First-principles data

MnCoPd2Ni6 (space group C2) / BEEF-vdW (remark: doubtful: it includes the strain energy of another functional's geometry) / energy of mixing from CoPdNi3 and MnPdNi3 in the Imm2 structure: -7.147 meV/atom
(110)-oriented orthorhombic Hf₂NiC surface (space group #63), 13.1 Å film / r2SCAN meta-GGA / calculated band gap: 0.00 eV
LaYPdCu (space group F-43m), Li substituting for Cu, 1 in 8 / HSE06 hybrid DFT / density of states within about 0.4 eV of the Fermi level: 0.587 states/eV per atom
(110)-oriented monoclinic ZrTi₃V₂C₆ surface (space group #12), 8.7 Å film / BLYP / work function: 3.32 eV
Ti6Ga2C (space group P-62m), Nb substituting for Ti (14-fold site), 1 in 18 / r2SCAN meta-GGA / density of states within about 0.4 eV of the Fermi level: 0.733 states/eV per atom
monoclinic CdSbO₂F (space group #11) / SevenNet-0+D3(BJ) (machine-learned potential) (remark: without LO-TO splitting) / top optical phonon: 618 cm-1
(10-10)-oriented trigonal Y₃PBi₂ surface (space group #164), 7.3 Å film / r2SCAN meta-GGA / density of states within about 0.2 eV of the Fermi level: 0.699 states/eV per atom
cubic ZrCrNi₄ (space group #216), substitutional Ta impurity at the Zr site, 1 in 4 / DFT (PBEsol) (remark: not the ground state) / density of states within about 0.4 eV of the Fermi level: 1.042 states/eV per atom / spin polarisation near the Fermi level: 8.73 % / net spin moment of the cell: 17.64 μB / largest spin moment on one atom: 3.146 μB
(010)-oriented orthorhombic Sr₂Zn₃O₅ surface (space group #71), 4.2 Å film / r2SCAN+D3(BJ) / surface energy: 0.99 J/m2
orthorhombic BaSrZrS₂Te₂ (space group #63) / BLYP (remark: doubtful: it includes the strain energy of another functional's geometry) / energy of formation: -1.87 eV/atom
tetragonal AgCuTl₂Cl₆ (space group #139), neutral Cl vacancy defect (site 2 of 2), 30-atom cell / r2SCAN+SOC / density of states within about 0.4 eV of the Fermi level: 0.294 states/eV per atom
3R-YCuO₂, substitutional Si impurity at the O site, 12.5% Si / DD-r2SCANH / calculated widest gap near the Fermi level: 1.504 eV / calculated gap between filled and empty levels: 1.504 eV; vs experiment: undoped YCuO2 (phase not stated): optical gap 3.5 eV
RhZn8 (space group I4/mmm) / PET-MAD-S 1.6 (machine-learned potential) (remark: doubtful: it relaxed to a cell whose proportions differ from the given one's by over 8%) / elastic constant C44: 48.49 GPa / Poisson's ratio (Hill average): 0.391
YZr3C2S2 (space group P3m1), N substituting for C (next to 6 Zr), 1 in 8 / DFT (PBEsol) / substitution energy: -1.65 eV
(101)-oriented tetragonal Y₅PdCu₄ surface (space group #123), 10.1 Å film / HISS / calculated band gap: 0.00 eV
orthorhombic GeSbTe (space group #52), sheet, 1 layer / r2SCAN meta-GGA / hole mass (harmonic mean over directions): 0.661 m_e
(100)-oriented tetragonal YZrBi surface (space group #129), 10.8 Å film / r2SCAN meta-GGA / density of states within about 0.2 eV of the Fermi level: 0.899 states/eV per atom
(11-20)-oriented rhombohedral MgPb₃S₄ surface (space group #166), 6.1 Å film / HSE06 hybrid DFT / surface energy: 0.51 J/m2
triclinic Sn₃Ge₄ (space group #2), neutral interstitial Sn, 28-atom cell / optPBE-vdW / density of states within about 0.4 eV of the Fermi level: 0.155 states/eV per atom
rhombohedral La₂PdZnO₆ (space group #148), substitutional Cd impurity at the Zn site, 1 in 4 / r2SCAN meta-GGA / lattice constant a: 5.721 Å / lattice constant c: 13.41 Å / mean distance from the doped site to its 6 nearest neighbours: 2.190 Å / change in volume per atom: 2.314 %
monoclinic CsKNa₂TeSe (space group #6) / MACE-MPA-0 (machine-learned potential) / energy of formation: -1.06 eV/atom
(100)-oriented tetragonal LaAg₂Al₂ surface (space group #129), 8.8 Å film / r2SCAN meta-GGA / work function: 3.83 eV
rhombohedral Sc₂IrNi₃ (space group #166) / r2SCAN meta-GGA / lattice constant a: 4.835 Å / lattice constant c: 12.59 Å / density: 8.952 g/cm³ / mean distance to the nearest neighbour: 2.578 Å / mean distance from Ni to its 6 nearest neighbours: 2.452 Å
triclinic AuAlClBr₃ (space group #1), sheet, 2 layers / HSE06+D3 (remark: doubtful) / ionization energy: 7.61 eV